DFT results

According to DFT-r2SCAN, TiHfSi2S8 (I-4m2) (-2.25% uniaxial strain along [100]) has a volume of 19.9 Å³/atom.
At the PET-OMat-S (machine-learned potential) level, LaTlSTe (R3m) shows a volume of 34.2 Å³/atom.
At the PBEsol on HSE06 bands + spin-orbit coupling level, InScN2 (R-3m) (+0.8% biaxial strain in the (0001) plane) shows an electron mobility at 300 K (mean over directions) of 103.5 cm²/(V s), an electron mobility at 300 K (in the strained plane, on average) of 101.9 cm²/(V s), an electron mobility at 300 K (normal to the strained plane) of 106.7 cm²/(V s), a hole mobility at 300 K (mean over directions) of 103.3 cm²/(V s), a hole mobility at 300 K (in the strained plane, on average) of 103.3 cm²/(V s) and a hole mobility at 300 K (normal to the strained plane) of 103.3 cm²/(V s).
According to DFT-r2SCAN, La2SbO2 (I4/mmm) has a volume of 23.1 Å³/atom.